Simulation summary

According to PBE0-D3(BJ), the gas-phase reaction MoF6 + SiH4 → MoHF5 + SiH3F has a size of the imaginary frequency along the reaction coordinate at the transition state of 242 cm-1, a dTS(Si-H), breaking bond of 1.613 angstrom, a dTS(Mo-F), breaking bond of 2.020 angstrom, an interatomic distance between molybdenum and hydrogen in the transition state, for the bond that forms of 1.850 angstrom and an interatomic distance between fluorine and silicon in the transition state, for the bond that forms of 1.993 angstrom.